Simulation summary

r2SCAN+rVV10 gives Cs₃LaY₂Se₆ (space group C2/m) a conduction-band density-of-states effective mass of 1.2 m_e, a Nc at 300 K of 3.4e+19 per cm³, a gap to the next-higher conduction band of 0.44 eV, a hole effective mass of 0.95 m_e, an effective hole mass for density of states calculations of 1.7 m_e and a hole effective density of states (Nv) at 300 K of 5.5e+19 per cm³.
r2SCAN+rVV10 predicts that Rb₂PbCdBr₆ (space group Fm-3m) has a conduction-band density-of-states effective mass of 0.70 m_e, a Nc at 300 K of 1.5e+19 per cm³, a gap to the next-higher conduction band of 2.56 eV, a hole effective mass of 0.56 m_e, an effective hole mass for density of states calculations of 1.6 m_e and a hole effective density of states (Nv) at 300 K of 5.2e+19 per cm³.
r2SCAN+rVV10 gives Fr₂AuBr₇ (space group I4/mmm) a conduction-band density-of-states effective mass of 1.5 m_e, a Nc at 300 K of 4.6e+19 per cm³, a gap to the next-higher conduction band of 0.72 eV, a hole effective mass of 0.95 m_e, an effective hole mass for density of states calculations of 8.7 m_e and a hole effective density of states (Nv) at 300 K of 6.4e+20 per cm³.
DFT-r2SCAN gives Fr₃Na(O₂)₄ (space group I-42m) a conduction-band density-of-states effective mass of 10 m_e, a Nc at 300 K of 8.5e+20 per cm³, an E(next same-spin CB) − E(lowest CB) of 0.05 eV, an effective hole mass for density of states calculations of 27 m_e, a hole effective density of states (Nv) at 300 K of 3.4e+21 per cm³ and a spacing between the uppermost valence band and the next one of like spin of 0.00 eV.
r2SCAN+rVV10 predicts that C₂₁H₃₀AuF₆Sb (space group R3) has a conduction-band density-of-states effective mass of 2.4 m_e, a Nc at 300 K of 9.2e+19 per cm³, a gap to the next-higher conduction band of 0.96 eV, a hole effective mass of 7.5 m_e, an effective hole mass for density of states calculations of 8.9 m_e and a hole effective density of states (Nv) at 300 K of 6.6e+20 per cm³.
DFT-r2SCAN gives Rb₂GaB₅O₁₀·4H₂O (space group C222₁) a conduction-band density-of-states effective mass of 0.58 m_e, a Nc at 300 K of 1.1e+19 per cm³, a gap to the next-higher conduction band of 0.47 eV, a hole effective mass of 11 m_e, an effective hole mass for density of states calculations of 7.9 m_e and a hole effective density of states (Nv) at 300 K of 5.6e+20 per cm³.
r2SCAN+rVV10 gives C₁₆H₁₈N₄O₂ (space group P-1) a conduction-band density-of-states effective mass of 4.9 m_e, a Nc at 300 K of 2.7e+20 per cm³, a gap to the next-higher conduction band of 0.24 eV, a hole effective mass of 10 m_e, an effective hole mass for density of states calculations of 10 m_e and a hole effective density of states (Nv) at 300 K of 8.3e+20 per cm³.
r2SCAN+rVV10 predicts that Fr2HoAgBr6 (space group Fm-3m) has a conduction-band density-of-states effective mass of 0.29 m_e, a Nc at 300 K of 3.9e+18 per cm³, a gap to the next-higher conduction band of 0.47 eV, a hole effective mass of 0.84 m_e, an effective hole mass for density of states calculations of 6.9 m_e and a hole effective density of states (Nv) at 300 K of 4.6e+20 per cm³.
DFT-r2SCAN predicts that AgHgPO₄ (space group Fdd2) has a conduction-band density-of-states effective mass of 0.52 m_e, a Nc at 300 K of 9.5e+18 per cm³, a gap to the next-higher conduction band of 2.18 eV, a hole effective mass of 3.1 m_e, an effective hole mass for density of states calculations of 5.7 m_e and a hole effective density of states (Nv) at 300 K of 3.4e+20 per cm³.
r2SCAN+rVV10 predicts that ZnPt(NH₃)₄(C₂O₄)₂·4H₂O (space group Immm) has a conduction-band density-of-states effective mass of 14 m_e, a Nc at 300 K of 1.3e+21 per cm³, a gap to the next-higher conduction band of 0.05 eV, a hole effective mass of 8.9 m_e, an effective hole mass for density of states calculations of 13 m_e and a hole effective density of states (Nv) at 300 K of 1.1e+21 per cm³.
r2SCAN+U+rVV10 gives Ti3BrCl7 (space group P1) a conduction-band density-of-states effective mass of 21 m_e, a Nc at 300 K of 2.4e+21 per cm³, an E(next same-spin CB) − E(lowest CB) of 0.04 eV, a hole effective mass of 24 m_e, an in-plane effective mass of holes of 16 m_e and an effective hole mass for density of states calculations of 15 m_e.
DFT-r2SCAN gives AgB₃O₅ (space group Pna2₁) a conduction-band density-of-states effective mass of 0.92 m_e, a Nc at 300 K of 2.2e+19 per cm³, a gap to the next-higher conduction band of 0.28 eV, a hole effective mass of 11 m_e, an effective hole mass for density of states calculations of 17 m_e and a hole effective density of states (Nv) at 300 K of 1.7e+21 per cm³.
r2SCAN+rVV10 gives Rb₂BaO₂ (space group P-3m1) a conduction-band density-of-states effective mass of 0.44 m_e, a Nc at 300 K of 7.4e+18 per cm³, a gap to the next-higher conduction band of 2.77 eV, a hole effective mass of 5.1 m_e, an effective hole mass for density of states calculations of 12 m_e and a hole effective density of states (Nv) at 300 K of 1e+21 per cm³.
DFT-r2SCAN predicts that Cs₃RbAu₄ (space group Pmmm) has a conduction-band density-of-states effective mass of 0.30 m_e, a Nc at 300 K of 4.1e+18 per cm³, a gap to the next-higher conduction band of 0.31 eV, a hole effective mass of 0.23 m_e, an effective hole mass for density of states calculations of 0.22 m_e and a hole effective density of states (Nv) at 300 K of 2.5e+18 per cm³.
r2SCAN+rVV10 predicts that RbK₂AlAs₂ (space group Ibam) has a conduction-band density-of-states effective mass of 0.19 m_e, a Nc at 300 K of 2.1e+18 per cm³, a gap to the next-higher conduction band of 1.13 eV, a hole effective mass of 1.0 m_e, an effective hole mass for density of states calculations of 1.4 m_e and a hole effective density of states (Nv) at 300 K of 4.3e+19 per cm³.
DFT-r2SCAN gives Ba₃Y₂F₁₂ (space group P4/mbm) a conduction-band density-of-states effective mass of 1.1 m_e, a Nc at 300 K of 2.8e+19 per cm³, a gap to the next-higher conduction band of 0.23 eV, a hole effective mass of 16 m_e, an effective hole mass for density of states calculations of 12 m_e and a hole effective density of states (Nv) at 300 K of 1.1e+21 per cm³.
DFT-r2SCAN predicts that HoP₃O₉ (space group Cc) has a conduction-band density-of-states effective mass of 0.55 m_e, a Nc at 300 K of 1e+19 per cm³, a gap to the next-higher conduction band of 0.96 eV, a hole effective mass of 7.7 m_e, an effective hole mass for density of states calculations of 10 m_e and a hole effective density of states (Nv) at 300 K of 8.2e+20 per cm³.
DFT-r2SCAN predicts that RbSr2IrO5 (space group Immm) has a conduction-band density-of-states effective mass of 18 m_e, a Nc at 300 K of 2e+21 per cm³, an E(next same-spin CB) − E(lowest CB) of 0.03 eV, a hole effective mass of 3.0 m_e, an effective hole mass for density of states calculations of 9.7 m_e and a hole effective density of states (Nv) at 300 K of 7.5e+20 per cm³.
r2SCAN+rVV10 predicts that Rb₂LiLaCl₆ (space group Fm-3m) has a conduction-band density-of-states effective mass of 21 m_e, a Nc at 300 K of 2.4e+21 per cm³, a gap to the next-higher conduction band of 0.08 eV, a hole effective mass of 2.1 m_e, an effective hole mass for density of states calculations of 8.6 m_e and a hole effective density of states (Nv) at 300 K of 6.3e+20 per cm³.
DFT-r2SCAN predicts that Na₃LiBi₂O₆ (space group C2/m) has a conduction-band density-of-states effective mass of 6.5 m_e, a Nc at 300 K of 4.2e+20 per cm³, an E(next same-spin CB) − E(lowest CB) of 0.06 eV, a hole effective mass of 4.0 m_e, an effective hole mass for density of states calculations of 6.9 m_e and a hole effective density of states (Nv) at 300 K of 4.6e+20 per cm³.
r2SCAN+rVV10 gives Tl₂Sc₂SnS₆ (space group C2/m) a conduction-band density-of-states effective mass of 1.2 m_e, a Nc at 300 K of 3.5e+19 per cm³, a gap to the next-higher conduction band of 1.27 eV, a hole effective mass of 0.59 m_e, an effective hole mass for density of states calculations of 1.2 m_e and a hole effective density of states (Nv) at 300 K of 3.3e+19 per cm³.
r2SCAN+rVV10 gives Hg₃CdS₄ (space group Pmn2₁) a conduction-band density-of-states effective mass of 0.045 m_e, a Nc at 300 K of 2.4e+17 per cm³, a gap to the next-higher conduction band of 1.58 eV, a hole effective mass of 0.97 m_e, an effective hole mass for density of states calculations of 1.4 m_e and a hole effective density of states (Nv) at 300 K of 4.2e+19 per cm³.
DFT-r2SCAN predicts that AgTa₂F₁₁ (space group Ibam) has a conduction-band density-of-states effective mass of 7.0 m_e, a Nc at 300 K of 4.6e+20 per cm³, a gap to the next-higher conduction band of 0.00 eV, a hole effective mass of 26 m_e, an effective hole mass for density of states calculations of 15 m_e and a hole effective density of states (Nv) at 300 K of 1.5e+21 per cm³.
DFT-r2SCAN predicts that Ra2SrTi3O9 (space group Cmm2) has a conduction-band density-of-states effective mass of 1.6 m_e, a Nc at 300 K of 4.9e+19 per cm³, a gap to the next-higher conduction band of 0.54 eV, a hole effective mass of 1.7 m_e, an effective hole mass for density of states calculations of 4.3 m_e and a hole effective density of states (Nv) at 300 K of 2.3e+20 per cm³.
DFT-r2SCAN predicts that LiMnSc₄S₈ (space group Cm) has a conduction-band density-of-states effective mass of 1.6 m_e, a Nc at 300 K of 5.1e+19 per cm³, an E(next same-spin CB) − E(lowest CB) of 1.52 eV, an E_CBM(opposite spin) − E_CBM of 0.93 eV, a hole effective mass of 1.5 m_e and an effective hole mass for density of states calculations of 1.1 m_e.
DFT-r2SCAN gives BaBiVO5 (space group P-1) a conduction-band density-of-states effective mass of 5.2 m_e, a Nc at 300 K of 3e+20 per cm³, a gap to the next-higher conduction band of 0.18 eV, a hole effective mass of 2.7 m_e, an effective hole mass for density of states calculations of 2.8 m_e and a hole effective density of states (Nv) at 300 K of 1.2e+20 per cm³.
r2SCAN+U predicts that Sr₃LaTi₂O₈ (space group P1) has a conduction-band density-of-states effective mass of 3.1 m_e, a Nc at 300 K of 1.4e+20 per cm³, an E(next same-spin CB) − E(lowest CB) of 0.05 eV, a hole effective mass of 2.1 m_e, an effective hole mass for density of states calculations of 3.7 m_e and a hole effective density of states (Nv) at 300 K of 1.8e+20 per cm³.
r2SCAN+rVV10 gives KGe2Se4 (space group Cm) a conduction-band density-of-states effective mass of 0.90 m_e, a Nc at 300 K of 2.1e+19 per cm³, a gap to the next-higher conduction band of 0.53 eV, a hole effective mass of 3.0 m_e, an effective hole mass for density of states calculations of 7.0 m_e and a hole effective density of states (Nv) at 300 K of 4.7e+20 per cm³.
DFT-r2SCAN gives CaSnP₄O₁₂ (space group C2/c) a conduction-band density-of-states effective mass of 5.2 m_e, a Nc at 300 K of 2.9e+20 per cm³, a gap to the next-higher conduction band of 0.00 eV, a hole effective mass of 3.1 m_e, an effective hole mass for density of states calculations of 5.4 m_e and a hole effective density of states (Nv) at 300 K of 3.1e+20 per cm³.
r2SCAN+rVV10 gives In₂NbCl₆ (space group P2₁/c) a conduction-band density-of-states effective mass of 4.5 m_e, a Nc at 300 K of 2.4e+20 per cm³, an E(next same-spin CB) − E(lowest CB) of 0.00 eV, a hole effective mass of 11 m_e, an effective hole mass for density of states calculations of 8.2 m_e and a hole effective density of states (Nv) at 300 K of 5.9e+20 per cm³.
r2SCAN+U predicts that InGaMo₂O₈ (space group P-3m1) has a conduction-band density-of-states effective mass of 9.1 m_e, a Nc at 300 K of 6.9e+20 per cm³, a gap to the next-higher conduction band of 0.00 eV, a hole effective mass of 4.9 m_e, an effective hole mass for density of states calculations of 12 m_e and a hole effective density of states (Nv) at 300 K of 1e+21 per cm³.
r2SCAN+U+rVV10 gives CsAgFeCl₆ (space group C2) a conduction-band density-of-states effective mass of 11 m_e, a Nc at 300 K of 8.6e+20 per cm³, an E(next same-spin CB) − E(lowest CB) of 1.08 eV, a hole effective mass of 28 m_e, an effective hole mass for density of states calculations of 11 m_e and a hole effective density of states (Nv) at 300 K of 9.3e+20 per cm³.